Calculated properties

According to Boltzmann equation in r²SCAN, Nb3NiBiPb3O13 in Pc (temperature: 300) has a mean width of the phonons, as a share of their frequency, in r2SCAN at 300 K of 6.1 % and a share of the lattice thermal conductivity that is tunnelling between modes in r2SCAN at 300 K of 70 %.
At the Boltzmann equation in r²SCAN level, AlMnAsSe in Pmm2 (temperature: 300) shows a mean width of the phonons, as a share of their frequency, in r2SCAN at 300 K of 1.0 % and a share of the lattice thermal conductivity that is tunnelling between modes at 300 K by the Boltzmann equation in r2SCAN of 2.25 %.
At the Boltzmann equation in r²SCAN level, pyrite-type nickel fluoride (temperature: 300) shows a mean width of the phonons, as a share of their frequency, in r2SCAN at 300 K of 1.2 % and a share of the lattice thermal conductivity that is tunnelling between modes at 300 K by the Boltzmann equation in r2SCAN of 3.18 %.
At the Boltzmann equation in r²SCAN level, RbNaAl2C4N8 in P21212 (temperature: 300) shows a mean width of the phonons, as a share of their frequency, in r2SCAN at 300 K of 3.8 % and a share of the lattice thermal conductivity that is tunnelling between modes in r2SCAN at 300 K of 60 %.
At the Boltzmann equation in r²SCAN level, Gd3RuO7 in Cmc21 shows a mean width of the phonons, as a share of their frequency, in r2SCAN at 300 K of 4.6 %.
According to Boltzmann equation in r²SCAN, Mn3Cu2S4 in Cc (temperature: 300) has a mean width of the phonons, as a share of their frequency, in r2SCAN at 300 K of 3.1 % and a share of the lattice thermal conductivity that is tunnelling between modes in r2SCAN at 300 K of 10 %.
At the Boltzmann equation in r²SCAN level, TcLu6O12 in R-3 (temperature: 300) shows a mean width of the phonons, as a share of their frequency, in r2SCAN at 300 K of 3.7 % and a share of the lattice thermal conductivity that is tunnelling between modes at 300 K by the Boltzmann equation in r2SCAN of 23.47 %.
At the Boltzmann equation in r²SCAN level, RbTe2O6 in Fd-3m shows a mean width of the phonons, as a share of their frequency, in r2SCAN at 300 K of 9.0 %.
At the Boltzmann equation in r²SCAN level, NaLaMn2As2O in P4/nmm (temperature: 300) shows a mean width of the phonons, as a share of their frequency, in r2SCAN at 300 K of 1.1 % and a share of the lattice thermal conductivity that is tunnelling between modes at 300 K by the Boltzmann equation in r2SCAN of 2.06 %.
At the Boltzmann equation in r²SCAN level, GaRbSi7P2 in P21/m (temperature: 300) shows a mean width of the phonons, as a share of their frequency, in r2SCAN at 300 K of 0.6 % and a share of the lattice thermal conductivity that is tunnelling between modes at 300 K by the Boltzmann equation in r2SCAN of 2.18 %.
At the Boltzmann equation in r²SCAN level, WDy6O12 in P21/c (temperature: 300) shows a mean width of the phonons, as a share of their frequency, in r2SCAN at 300 K of 5.8 % and a share of the lattice thermal conductivity that is tunnelling between modes at 300 K by the Boltzmann equation in r2SCAN of 71.71 %.
At the Boltzmann equation in r²SCAN level, Ta3BiS6 in P6322 (temperature: 300) shows a mean width of the phonons, as a share of their frequency, in r2SCAN at 300 K of 0.6 % and a share of the lattice thermal conductivity that is tunnelling between modes at 300 K by the Boltzmann equation in r2SCAN of 1.99 %.